Computed values

ωB97X-D3(BJ) predicts that the gas-phase abstraction Mo((CH3)3CN)2(N(CH3)2)2 + CH3 → Mo(CH3C(CH2)(CH3)N)((CH3)3CN)(N(CH3)2)2 + CH4 (remark: a species has a lower, rearranged form) has a reaction entropy at 298 K and 1 bar of 4.9 J/(mol K) and a zero-point contribution to the reaction enthalpy of 1.4 kJ/mol.